Computed values

Re (space group P63/mmc), Ag on Re's site at the I2 stacking fault on (0001)
functional: PBEsol on r2SCAN geometries
remark: not checked against measurements
E_seg at the site nearest the fault plane, negative for binding: 0.117 eV
minimum segregation energy among sites near the fault, negative if attractive: 0.029 eV